First-principles data

## Zr-Fe-Rh compound Zr3FeRh2 (space group #123)
r2SCAN with spin–orbit coupling results
magnetic anisotropy constant: -0.0050 MJ/m³
magnetic anisotropy energy: -0.0033 meV per magnetic atom